Calculated properties

amorphous indium gallium zinc oxide with an atomic ratio of In:Ga:Zn = 3:2:1, O atom (neighbours In at 2.03 Å (which has 5 O), In at 2.07 Å (6 O), In at 2.09 Å (5 O)), non-defective cell, melt-quench realization 1, spectrum broadened by 1 eV, photon energies calibrated using the experimental ZnO peak by r²SCAN with a full core hole (remark: not checked against measurements; a learned potential made the glass) → peak cross-section of the O K-edge absorption (1st of 3 peaks) 0.81 Mb, peak cross-section of the O K-edge absorption (2nd of 3 peaks) 0.69 Mb, peak cross-section of the O K-edge absorption (3rd of 3 peaks) 0.67 Mb
the first transition state in the aqueous cleavage of the Hf-O bond of HfF3-OHf(OH)3 (a cluster model of HfO2) by F⁻, 3 further explicit waters, etchant at 1 mol/L, a path on which the metal first binds the new group; at this point: Hf-F forms by ωB97M-V/SMD//B3LYP-D4 → Hf-O Wiberg bond order (bond to the leaving group) 0.53, intrinsic atomic orbital charge on the central Hf 1.90 e, intrinsic atomic orbital charge on the leaving O -0.82 e, Hf-F Wiberg bond order (forming bond) 0.05
gaseous SiF3(iPr-amd), name: (N,N'-diisopropylacetamidinato)trifluorosilane by G0W0@ωB97X-D3(BJ)//ωB97X-D3(BJ) → binding energy of occupied level 1 (counted from the highest, with levels of like energy grouped) 8.9 eV, binding energy of occupied level 2 (counted from the highest, with levels of like energy grouped) 11.2 eV, binding energy of occupied level 3 (counted from the highest, with levels of like energy grouped) 12.0 eV, binding energy of occupied level 4 (counted from the highest, with levels of like energy grouped) 12.0 eV, binding energy of occupied level 5 (counted from the highest, with levels of like energy grouped) 12.7 eV, binding energy of occupied level 6 (counted from the highest, with levels of like energy grouped) 12.8 eV
SiH₂I₂(ads) → SiHI₂(ads) + H(ads) on Si-terminated tetragonal MoSi₂(112), CO-precovered at 9.7 nm⁻², supercell area of 1.24 nm² by RPBE//rev-vdW-DF2 (remark: the surface itself rearranges; the layer rearranges into a lower form than its reference; an adsorbed state may be short-lived; the layer has a lower arrangement that the search missed; counts from the reactant's rearranged layer; the top may be too high, as its layer is in a higher form than the reactant's; may include a further rebuilding of the surface; the reactant is unbound in this method, so this means little) → activation barrier from the adsorbed reactant 4.52 eV
elementary step Zn(C₂H₅)₂* → Zn(C₂H₅)* + C₂H₅* on Ru(0001) at an Cl precoverage of 5.9 nm⁻², supercell area of 1.02 nm² by optB88-vdW//rev-vdW-DF2 (remark: the same calculation in rev-vdW-DF2 missed its lab check on clean surfaces' barriers; no saddle was found on the path; the clean surface's value is doubtful) → energy of the proposed path's top less that on the clean surface, both relative to the gas 0.11 eV
aqueous-phase Si–N bond cleavage by H2O in the silicon nitride model cluster SiF₃-N(SiH₃)₂, associative pathway in pure water, 6 extra explicit H2O by LC-ωPBE-D3(BJ)/SMD//B3LYP-D4 (remark: this method missed its lab check) → Gibbs energy of the fourth transition state relative to the separated reactants (Si-N breaks, 25 °C) 12.4 kJ/mol, Gibbs energy of the product complex relative to the separated reactants (25 °C) -25.3 kJ/mol
the reaction SiClCH3* → CH3* + SiCl* on Si-terminated HfSi(210) (axes b < c < a) by RPBE//rev-vdW-DF2 → activation barrier from the adsorbed reactant 1.41 eV
sublimation of solid CdBr₂ to gaseous CdBr₂, layer structure, SG P63mc, 2 f.u./primitive cell by rev-vdW-DF2 (remark: this method missed its lab check on differences between like compounds; probably too high, as the crystal has no thermal expansion or disorder) → sublimation entropy at 298 K and 1 bar 169 J/(mol K)